DFT results

Formula & System & Method & Remark & Arrhenius activation energy for molecular desorption (250 °C) [eV] & log10 k$_{des}$ (k$_{des}$ in s⁻¹) for desorption of the intact molecule at 150 °C & log10 k$_{des}$ (k$_{des}$ in s⁻¹) for desorption of the intact molecule at 250 °C & log10 k$_{des}$ (k$_{des}$ in s⁻¹) for desorption of the intact molecule at 350 °C & log10 k$_{des}$ (k$_{des}$ in s⁻¹) for desorption of the intact molecule at 450 °C \\
\hline
amorphous SiO$_2$ with 4.1 OH/nm² & chlorotrimethylsilane adsorbed, 1.45 nm² cell & transition-state theory on rev-vdW-DF2//r²SCAN+rVV10 & not checked against measurements; one patch of a glass that a learned potential made; the slab has a lower form & 0.71 & 7.8 & 9.4 & 10.5 & 11.2 \\